DFT results

Compound, Space group, System, Method, Result, measured
CdSb₂, "Pna2₁, #33", -, r²SCAN, "mass density 5.471 g/cm^3; average nearest-neighbor distance 2.811 Å; a-axis length 11.21 Å; unit-cell edge length b 6.228 Å; unit-cell parameter c 6.192 Å; ⟨d_NN⟩ (Sb site, 2-fold coordination) 2.816 Å", -
MgScInSi, Pmmm, -, r²SCAN, "mass density 4.523 g/cm^3; average nearest-neighbor distance 2.948 Å; a-axis length 4.103 Å; unit-cell edge length b 4.233 Å; unit-cell parameter c 4.484 Å; ⟨d_NN⟩ (Si site, 12-fold coordination) 3.023 Å", -
Sr₂MgNSb, "P4/mmm, #123", -, r²SCAN, mass density 4.591 g/cm^3; average nearest-neighbor distance 2.606 Å; average distance d_avg from Sr to the 2 nearest atoms 2.652 Å; average distance d_avg from Mg to the 2 nearest atoms 2.155 Å, -
Y₃LiAl₃Ge₂, "P6̄2m, #189", -, r²SCAN, "mass density 4.612 g/cm^3; average nearest-neighbor distance 2.753 Å; a-axis length 7.005 Å; unit-cell parameter c 4.236 Å; ⟨d_NN⟩ (Li site, 9-fold coordination) 2.749 Å", -
Co9Ni2Ir, P-62m, -, r²SCAN, mass density 10.55 g/cm^3; average nearest-neighbor distance 2.466 Å; a-axis length 4.332 Å; unit-cell parameter c 8.137 Å; average distance d_avg from Ni to the 12 nearest atoms 2.513 Å; average distance d_avg from Ir to the 12 nearest atoms 2.522 Å, -
CaAlGa2, Cmcm, -, r²SCAN, "mass density 4.263 g/cm^3; average nearest-neighbor distance 2.753 Å; a-axis length 4.347 Å; unit-cell edge length b 11.01 Å; unit-cell parameter c 6.724 Å; ⟨d_NN⟩ (Al site, 9-fold coordination) 2.891 Å", -
Sn₄As₇N, "R3, #146", -, r²SCAN, mass density 6.214 g/cm^3; average nearest-neighbor distance 2.335 Å; a-axis length 9.084 Å; unit-cell parameter c 11.37 Å; average Sn-site bond length (first coordination sphere) 2.621 Å, -
HfSi₂GeS₈, "Cmm2, #35", -, r²SCAN, mass density 4.042 g/cm^3; average nearest-neighbor distance 2.296 Å; a-axis length 8.084 Å; unit-cell edge length b 8.123 Å; unit-cell parameter c 7.055 Å; average S-site bond length (first coordination sphere) 2.443 Å, -
Ni3IrCo4, C222, -, r²SCAN, mass density 11.14 g/cm^3; average nearest-neighbor distance 2.488 Å; a-axis length 5.099 Å; unit-cell edge length b 6.930 Å; unit-cell parameter c 5.097 Å; average distance d_avg from Ir to the 12 nearest atoms 2.529 Å, -
BaZnIn3, I4mm, -, r²SCAN, mass density 6.623 g/cm^3; average nearest-neighbor distance 2.933 Å; a-axis length 4.779 Å; unit-cell parameter c 12.02 Å; average In-site bond length (first coordination sphere) 2.921 Å, -
MgHfCu₂, "P4/mmm, #123", -, r²SCAN, "mass density 8.434 g/cm^3; average nearest-neighbor distance 2.747 Å; a-axis length 3.184 Å; unit-cell parameter c 6.406 Å; ⟨d_NN⟩ (Hf site, 8-fold coordination) 2.731 Å", -
CuZr₂As₃, "P4̄m2, #115", -, r²SCAN, "mass density 7.063 g/cm^3; average nearest-neighbor distance 2.694 Å; a-axis length 3.702 Å; unit-cell parameter c 8.075 Å; ⟨d_NN⟩ (Zr site, 9-fold coordination) 2.814 Å", -
MgO₂, "Immm, #71", -, r²SCAN, "mass density 3.287 g/cm^3; average nearest-neighbor distance 1.694 Å; a-axis length 3.485 Å; unit-cell edge length b 3.865 Å; unit-cell parameter c 4.224 Å; ⟨d_NN⟩ (Mg site, 8-fold coordination) 2.174 Å", MgO2 (Pa-3): density = 3.3 g/cm³
HfTi2In3, P-3m1, -, r²SCAN, mass density 8.499 g/cm^3; average nearest-neighbor distance 2.857 Å; a-axis length 4.853 Å; unit-cell parameter c 5.926 Å; average In-site bond length (first coordination sphere) 3.201 Å, -
TiAuIn, "F4̄3m, #216", biaxially strained by +2% in the (001) plane, r²SCAN, mass density 9.414 g/cm^3; average nearest-neighbor distance 2.743 Å; smallest first-neighbour distance of titanium 2.743 Å; longest center-to-vertex distance in the Ti coordination polyhedron 2.743 Å; ε_zz (z normal to the (001) plane) -2.199 %, -
TiPdPtIn, F-43m, -, r²SCAN, "mass density 11.69 g/cm^3; average nearest-neighbor distance 2.777 Å; a-axis length 6.414 Å; ⟨d_NN⟩ (Pt site, 8-fold coordination) 2.777 Å", -
Cd₂ScIn₃O₈, "R3̄m, #166", -, r²SCAN, mass density 6.425 g/cm^3; average nearest-neighbor distance 2.158 Å; a-axis length 6.496 Å; unit-cell parameter c 15.75 Å; average distance d_avg from In to the 6 nearest atoms 2.184 Å; average distance d_avg from Sc to the 6 nearest atoms 2.134 Å, -
AgYTe2, R3m, -, r²SCAN, "mass density 5.112 g/cm^3; average nearest-neighbor distance 2.847 Å; a-axis length 4.760 Å; unit-cell parameter c 22.45 Å; ⟨d_NN⟩ (Y site, 4-fold coordination) 2.964 Å", "AgYTe2 (trigonal, CuScS2 type, P3m1): density = 6.6 g/cm³ (X-ray)"
NbCoGa₂, "P4/mmm, #123", -, r²SCAN, "mass density 8.663 g/cm^3; average nearest-neighbor distance 2.558 Å; a-axis length 2.891 Å; unit-cell parameter c 6.678 Å; ⟨d_NN⟩ (Nb site, 12-fold coordination) 2.851 Å", -
Al₃PAs₂, "P3m1, #156", -, r²SCAN, "mass density 3.280 g/cm^3; average nearest-neighbor distance 2.417 Å; a-axis length 3.958 Å; unit-cell parameter c 19.53 Å; ⟨d_NN⟩ (As site, 4-fold coordination) 2.445 Å", -
AgNi₂Si, "I4/mcm, #140", -, r²SCAN, "mass density 8.299 g/cm^3; average nearest-neighbor distance 2.352 Å; a-axis length 5.260 Å; unit-cell parameter c 7.328 Å; ⟨d_NN⟩ (Ag site, 12-fold coordination) 2.654 Å", -
AuVS2, R-3m, -, PBEsol, "mass density 8.014 g/cm^3; average nearest-neighbor distance 2.325 Å; a-axis length 3.139 Å; unit-cell parameter c 22.73 Å; ⟨d_NN⟩ (V site, 6-fold coordination) 2.321 Å", -
Cu₂ZrP₂, "P3̄m1, #164", -, r²SCAN, "mass density 6.042 g/cm^3; average nearest-neighbor distance 2.374 Å; a-axis length 3.800 Å; unit-cell parameter c 6.158 Å; ⟨d_NN⟩ (Zr site, 6-fold coordination) 2.686 Å", -
SrMg₂AsP, "P3m1, #156", "superlattice, 1/1 stacking", r²SCAN, mass density 3.340 g/cm^3; average nearest-neighbor distance 2.736 Å; a-axis length 4.352 Å; unit-cell parameter c 7.337 Å; average distance d_avg from As to the 4 nearest atoms 2.662 Å; average distance d_avg from P to the 4 nearest atoms 2.622 Å, -